{"formula": "C2H6ClNO4S2", "sg": "P21/c", "xc": "r2SCAN+rVV10", "mean Bader charge on carbon atoms [e]": -0.20, "mean Bader charge on hydrogen atoms [e]": 0.13, "mean Bader charge on oxygen atoms [e]": -1.36, "mean Bader charge on nitrogen atoms [e]": -1.05, "mean Bader charge on sulfur atoms [e]": 2.99, "mean Bader charge on chlorine atoms [e]": 0.14}
{"formula": "triclinic NaBaP3O9·3H2O", "sg": "P-1, no. 2", "xc": "r2SCAN meta-GGA", "mean Bader charge on sodium atoms [e]": 0.91, "mean Bader charge on barium atoms [e]": 1.73, "mean Bader charge on hydrogen atoms [e]": 0.62, "mean Bader charge on phosphorus atoms [e]": 3.85, "mean Bader charge on oxygen atoms [e]": -1.49}
{"formula": "orthorhombic ClF5GeO2", "sg": "C2221, no. 20", "xc": "r2SCAN+rVV10", "mean Bader charge on germanium atoms [e]": 2.80, "mean Bader charge on chlorine atoms [e]": 2.46, "mean Bader charge on oxygen atoms [e]": -0.83, "mean Bader charge on fluorine atoms [e]": -0.72}
{"formula": "monoclinic C4H6MnN6O3", "sg": "P21/c, no. 14", "xc": "r2SCAN+rVV10", "mean Bader charge on manganese atoms [e]": 1.61, "mean Bader charge on carbon atoms [e]": 1.79, "mean Bader charge on oxygen atoms [e]": -1.25, "mean Bader charge on nitrogen atoms [e]": -1.46, "mean Bader charge on hydrogen atoms [e]": 0.63}
{"formula": "orthorhombic magnesium carbonate", "sg": "Pnma, no. 62", "xc": "r2SCAN meta-GGA", "mean Bader charge on magnesium atoms [e]": 1.78, "mean Bader charge on carbon atoms [e]": 2.40, "mean Bader charge on oxygen atoms [e]": -1.39}
{"formula": "Sc5Co2Pd", "sg": "I4/mcm", "xc": "r2SCAN meta-GGA", "mean Bader charge on scandium atoms [e]": 1.37, "mean Bader charge on cobalt atoms [e]": -2.01, "mean Bader charge on palladium atoms [e]": -2.82}
{"formula": "cubic Laves phase Ni2Sc", "xc": "r2SCAN meta-GGA", "mean Bader charge on scandium atoms [e]": 1.50, "mean Bader charge on nickel atoms [e]": -0.75}
{"formula": "tetragonal Pd4Si", "sg": "P4/nbm, no. 125", "xc": "r2SCAN meta-GGA", "mean Bader charge on palladium atoms [e]": -0.29, "mean Bader charge on silicon atoms [e]": 1.14}
{"formula": "hexagonal Al5Ca4", "sg": "P63/mmc, no. 194", "xc": "r2SCAN meta-GGA", "mean Bader charge on calcium atoms [e]": 1.25, "mean Bader charge on aluminum atoms [e]": -1.00}
{"formula": "orthorhombic Eu3Mg5Si5", "sg": "Pnma, no. 62", "xc": "r2SCAN meta-GGA", "mean Bader charge on europium atoms [e]": 1.23, "mean Bader charge on magnesium atoms [e]": 1.50, "mean Bader charge on silicon atoms [e]": -2.24}
{"formula": "orthorhombic LaSr2Zn3", "sg": "Cmmm, no. 65", "xc": "r2SCAN meta-GGA", "mean Bader charge on strontium atoms [e]": 1.24, "mean Bader charge on lanthanum atoms [e]": 1.15, "mean Bader charge on zinc atoms [e]": -1.21}
{"formula": "monoclinic Cr3Mn3O16Sb2", "sg": "Cm, no. 8", "xc": "r2SCAN+U", "mean Bader charge on manganese atoms [e]": 2.00, "mean Bader charge on chromium atoms [e]": 1.95, "mean Bader charge on antimony atoms [e]": 3.05, "mean Bader charge on oxygen atoms [e]": -1.12}
{"formula": "orthorhombic AuLa2Mg4Pd", "sg": "Amm2, no. 38", "xc": "r2SCAN meta-GGA", "mean Bader charge on lanthanum atoms [e]": 1.18, "mean Bader charge on magnesium atoms [e]": 0.94, "mean Bader charge on palladium atoms [e]": -3.12, "mean Bader charge on gold atoms [e]": -3.01}
{"formula": "orthorhombic CuIr2Mg5", "sg": "Pbam, no. 55", "xc": "r2SCAN meta-GGA", "mean Bader charge on magnesium atoms [e]": 1.55, "mean Bader charge on iridium atoms [e]": -3.11, "mean Bader charge on copper atoms [e]": -1.52}
{"formula": "tetragonal MgMn3Pd12", "sg": "P4/mmm, no. 123", "xc": "r2SCAN meta-GGA", "mean Bader charge on magnesium atoms [e]": 1.62, "mean Bader charge on manganese atoms [e]": 0.97, "mean Bader charge on palladium atoms [e]": -0.38}
{"formula": "monoclinic ordered Ta0.5Nb0.5PtGa", "sg": "Pm, no. 6", "xc": "r2SCAN meta-GGA", "mean Bader charge on tantalum atoms [e]": 1.63, "mean Bader charge on niobium atoms [e]": 1.51, "mean Bader charge on platinum atoms [e]": -1.87, "mean Bader charge on gallium atoms [e]": 0.30}